Simulation summary

reaction Rh(C2H4)(Cp)* → Rh(Cp)* + C2H4* on Rh(211) / rev-vdW-DF2 / d(Rh–C) at the transition state for the bond being cleaved: 2.33 Å / abs(ν_imag) at the TS, rigid slab: 82 1/cm / net Bader charge of the adsorbate at the transition state: -0.21 e / change in forward activation energy on including zero-point energy: -0.11 eV